When F substituting for C at the Si-core basal-plane 90° Shockley partial in silicon carbide (No. 186) (4H polytype, Burgers vector 1/3⟨1-100⟩, line along ⟨11-20⟩, glide plane (0001), core structure: glide set, with the double-period reconstruction, one defect per 12.3 Å of line) is calculated with r2SCAN (remark: not checked against measurements), the Fermi level above the bulk VBM at which the defect at the core changes between charge states +1 and 0 is 1.67 eV, the Fermi level above the bulk VBM at which the defect at the core changes between charge states 0 and -1 is 2.05 eV, the charge transition level ε(+3/+1) in the bulk, relative to the VBM is 0.74 eV, the charge transition level ε(+1/0) in the bulk, relative to the VBM is 2.42 eV and the charge transition level ε(0/-1) in the bulk, relative to the VBM is 2.60 eV. When Ga-site As in the core of the 30° Ga-core Shockley partial in gallium arsenide (No. 216) (Burgers vector 1/6⟨112⟩, line along ⟨110⟩, glide plane (111), core structure: glide set, with its core atoms paired along the line, one defect per 16.0 Å of line) is calculated with r2SCAN (remark: not checked against measurements), the charge transition level ε(+2/+1) in the bulk, relative to the VBM is 0.22 eV and the charge transition level ε(+1/0) in the bulk, relative to the VBM is 0.61 eV. We ran r2SCAN on Cu interstitial at the 90° Shockley partial dislocation in silicon (No. 227) (Burgers vector 1/6⟨112⟩, line along ⟨110⟩, glide plane (111), core structure: glide set, with the single-period reconstruction, one defect per 15.4 Å of line) (remark: not checked against measurements) and found that its Fermi level above the bulk VBM at which the defect at the core changes between charge states +1 and 0 is 0.34 eV and its charge transition level ε(+1/0) in the bulk, relative to the VBM is 0.66 eV. We ran r2SCAN on interstitial magnesium at an undissociated basal-plane screw dislocation in gallium nitride (No. 186) (Burgers vector 1/3⟨11-20⟩, line along ⟨11-20⟩, core structure: shuffle set, in the middle of a six-membered ring, one defect per 12.7 Å of line) (remark: not checked against measurements) and found that its Fermi level above the bulk VBM at which the defect at the core changes between charge states +2 and +1 is 0.82 eV and its Fermi level above the bulk VBM at which the defect at the core changes between charge states +1 and 0 is 1.13 eV. We ran r2SCAN on the Al vacancy at the threading screw (c-type) dislocation in AlN (P63mc) (Burgers vector [0001], line along [0001], lowest core structure found, one defect per 10.0 Å of line) (remark: not checked against measurements) and found that its Fermi level above the bulk VBM at which the defect at the core changes between charge states +1 and -1 is 2.33 eV, its charge transition level ε(+1/0) in the bulk, relative to the VBM is 0.36 eV, its charge transition level ε(0/-1) in the bulk, relative to the VBM is 1.51 eV, its charge transition level ε(-1/-2) in the bulk, relative to the VBM is 1.90 eV and its charge transition level ε(-2/-3) in the bulk, relative to the VBM is 2.48 eV. When platinum on the germanium site at the undissociated screw dislocation in germanium (No. 227) (Burgers vector 1/2⟨110⟩, line along ⟨110⟩, core structure: glide set, reconstructed with a double period, one defect per 16.1 Å of line) is calculated with r2SCAN (remark: not checked against measurements), the charge transition level ε(+1/0) in the bulk, relative to the VBM is 0.05 eV and the charge transition level ε(0/-1) in the bulk, relative to the VBM is 0.33 eV. We ran r2SCAN on beryllium on the gallium site at the undissociated screw dislocation in gallium phosphide (No. 216) (Burgers vector 1/2⟨110⟩, line along ⟨110⟩, core structure: glide set, reconstructed with a double period, one defect per 15.4 Å of line) (remark: not checked against measurements) and found that its Fermi level above the bulk VBM at which the defect at the core changes between charge states +1 and -1 is 0.61 eV.